compound  system  functional  ECN of Hf  mean bond distance of Hf to its bonded neighbours [Å]  ECN of O  mean bond distance of O to its bonded neighbours [Å]
monoclinic (P21/c) HfO2  clamped to the polar phase's (111) plane at +1% biaxial strain, in its own lowest orientation  r2SCAN+rVV10  6.7  2.119  3.4  2.116